Calculated properties

| Formula | Case | Theory | Remark | Fraction of the band's vibrational character from the assigned motion [%] |
|---|---|---|---|---|
| AlN(10-10) surface with each top-layer Al capped by one NH2 and each top-layer N by one H | band of the bend of NH bonded to Al and Hf (mixed with the symmetric N-C stretch of CH3 bonded to N; the higher in wavenumber of 2 such; one mode per cell) at the reacting site after the step N-H* + Hf(NMe2)4 → N-Hf(NMe2)3* + HNMe2, 0.9 nm² surface cell | r²SCAN+rVV10 | noisy force constants; the product may have lower forms | 52 |
| (-111) facet of monoclinic HfO2 hydroxylated to 2.3 terminal and 2.3 bridging OH sites per nm² | band of the skeletal bend at C bonded to two C and N (mixed with the bend of CH bonded to two C; the highest in wavenumber of 4 such; one mode per cell) at the reacting site after the step OH* + aniline → NHPh* + H2O, 1.3 nm² surface cell | r²SCAN+rVV10 | the product may have lower forms | 50 |
| amorphous SiO2 with 4.1 OH/nm² | band of the Si-O stretch of OH bonded to Si (mixed with the motion of the slab's own bonds; bend of OH bonded to Si; one mode per cell) at the reacting site after the step O-H* + Si2Cl6 → O-Si(SiCl3)Cl2* + HCl (SiCl3 = trichlorosilyl), 1.5 nm² surface cell | r²SCAN+rVV10 | one small patch, and a learned potential made the glass; the product may have lower forms; less sure, as it couples to atoms that were held | 40 |
| (0001) face of beta-Si3N4 carrying 6.0 NH2 sites and 6.0 NH sites per nm² | band of the symmetric Si-N stretch of NH bonded to two Si (mixed with the rock of CH3 bonded to Si; symmetric Si-C stretch of CH3 bonded to Si; one mode per cell) at the reacting site after the step N-H* + SiMe2(NMe2)2 → N-SiMe2(NMe2)* + HNMe2, 1.5 nm² surface cell | r²SCAN+rVV10 | the product may have lower forms; less sure, as it couples to atoms that were held | 23 |
| dimerized Si(100) slab (2×1 reconstruction, one terminal H per dimer atom) | band of the rock of CH3 bonded to C (mixed with the C-C stretch of CH3 bonded to C; rock of CH3 bonded to N; the 2nd highest in wavenumber of 4 such; 4 modes per cell) at the reacting site after the step Si-H* + Hf(NEtMe)4 → Si-Hf(NEtMe)3* + HNEtMe, 1.2 nm² surface cell | r²SCAN+rVV10 | the product may have lower forms | 37 |
| hydroxylated α-Al2O3(0001) slab bearing 15.3 bridging OH per square nanometer of surface | band of the Hf-O stretch of O bonded to C and Hf (mixed with the motion of the slab's own bonds; one mode per cell) at the reacting site after the step O-H* + Hf(OMe)4 → O-Hf(OMe)3* + MeOH, 1.4 nm² surface cell | r²SCAN+rVV10 | the product may have lower forms; less sure, as it couples to atoms that were held | 41 |
| diamond C(111):H surface (one H per top-layer C) | band of the umbrella of CH3 bonded to Si (mixed with the bend of CH bonded to three C; 2 modes per cell) at the reacting site after the step C-H* + SiMe3(NMe2) → C-SiMe3* + HNMe2, 0.9 nm² surface cell | r²SCAN+rVV10 | the product may have lower forms | 62 |
| Cu(111) with no preadsorbed species | band of the skeletal bend at CH bonded to two C (mixed with the skeletal bend at CH bonded to two C and Cu; skeletal bend at C bonded to two C and N; the 5th highest in wavenumber of 5 such; one mode per cell) at the reacting site after the step aniline → NHPh* + H* (aniline dissociates at a bond to H), 0.9 nm² surface cell | r²SCAN+rVV10 | the product may have lower forms | 41 |
| dimerized Ge(100) slab (2×1 reconstruction, one terminal H per dimer atom) | band of the rock of CH3 bonded to N (mixed with the antisymmetric deformation of CH3 bonded to N; the highest in wavenumber of 3 such; 3 modes per cell) at the reacting site after the step Ge-H* + Hf(NMe2)4 → Ge-Hf(NMe2)3* + HNMe2, 1.3 nm² surface cell | r²SCAN+rVV10 | the product may have lower forms | 58 |
| hydroxylated β-Ga2O3(010) bearing 5.8 terminal OH and 5.8 μ-OH per nm² | band of the bend of OH bonded to Ga (mixed with the bend of OH bonded to two Ga; the 3rd highest in wavenumber of 4 such; one mode per cell), 1.4 nm² surface cell | r²SCAN+rVV10 | noisy force constants | 72 |
| Mo(110) with no preadsorbed species | band of the skeletal bend at S bonded to C and three Mo (mixed with the Mo-S stretch of S bonded to C and three Mo; skeletal bend at Mo bonded to 10 Mo and S; one mode per cell) at the reacting site after the step EtSH → SEt* + H* (EtSH dissociates at a bond to H), 1.1 nm² surface cell | r²SCAN+rVV10 | the product may have lower forms | 26 |